Computed values

r²SCAN+rVV10 run on SiH(NMe2)3 adsorbed on hydroxylated monoclinic HfO2(001), with 7.6 bridging OH per nm², molecular adsorbate, areal density 0.95 nm⁻² finished: deformation energy of the surface = 0.15 eV, deformation energy of the adsorbate = 0.16 eV, interaction energy of the deformed adsorbate and surface = -1.40 eV, nonlocal dispersion term of the adsorption energy = -0.67 eV